First-principles data

Within r2SCAN, Hf5Sn2B8 (P-6m2) is found to have an E_form of -0.88 eV per atom. NaLa4Pd15 (R-3m) was studied in r2SCAN, where its E_form equals -0.67 eV per atom. Within BEEF-vdW, on RPBE's structures, the (010) surface of Ni2SiP (Pbca) (slab: large) is found to have a H adsorption energy (BEEF-vdW) of -0.31 eV, a S adsorption energy (BEEF-vdW) of -0.42 eV and a BEEF-vdW adsorption energy of H relative to that of S of 0.11 eV. Zn₂MgN₂ (#164) was studied in r2SCANh, where its E_form equals -0.33 eV per atom. Within r2SCAN, the (001) surface of NiScO3 (P21/c) (remark: may be polar) is found to have a surface formation energy of 1.71 J/m2. Ti₂CuO₅ (#12) was studied in r2SCAN+U, where its cell volume per atom equals 11.4 A^3/atom. La₂O₂Te (lanthanum oxytelluride) (#139) was studied in r2SCAN, where its electronic part of the relative permittivity at the r²SCAN level equals 6.18. A (001) slab of Mg₂Cu₄Dy₂Sr₂S₉ (#12) was studied in r2SCAN, where its surface formation energy equals 0.48 J/m2.